Mo(110), with half a layer of O in threefold hollows (2×1), surface Mo atom (bonded to 2 O and 10 Mo, and to O of the adsorbate; 1.1 Å below the adsorbate-free surface's top heavy atom) beside intact adsorbed MoOCl4, coverage 0.89 per nm² by r2SCAN ΔSCF on r2SCAN+rVV10 geometries (remark: its lab check passed, but had no case like this; partly dissociated, with a bond stretched by over 18%; at best metastable, as a reacted form is lower) → Mo 3d5/2 core-level binding energy (CLBE, Fermi-level reference, aligned to one measured peak) 228.45 eV, XPS chemical shift of Mo 3d5/2 from the substrate component 0.55 eV, Mo 3d5/2 core-level shift excluding final-state screening, relative to the same line of the substrate 0.69 eV, final-state component of the Mo 3d5/2 CLS (referenced to the substrate line) -0.14 eV